First-principles data

r²SCAN run on HfZr₂Ni₂ intermetallic (Pnnm) finished: net magnetic moment = 0.00 μB per atom
r2SCANh run on Mg₁₄NiSn₁₆SiP₃₂ (P1) finished: net magnetic moment = 0.00 μB per atom
r2SCANh run on CuTi15O32 (C2/m) (remark: the magnetic order is undecided) finished: net magnetic moment = 0.05 μB per atom
r²SCAN run on titanium copper silicide TiCuSi (P-62m) finished: net magnetic moment = 0.00 μB per atom
r²SCAN run on PbCe₂ThGe₄O₁₆ (C222) finished: net magnetic moment = 0.00 μB per atom
r²SCAN run on magnesium aluminum carbide MgAl₂C₂ (P3m1) finished: net magnetic moment = 0.00 μB per atom
r²SCAN run on magnesium manganese nitride MgMnN₂ (I-42d) finished: net magnetic moment = 0.00 μB per atom
r²SCAN run on lanthanum neodymium oxide LaNdO₃ (R3c) (remark: 4f moments left out) finished: net magnetic moment = 0.00 μB per atom